At the SevenNet-l3i5 (machine-learned potential) level, TiMo5 (space group Cmmm) shows a V/N of 15.9 Å^3/atom.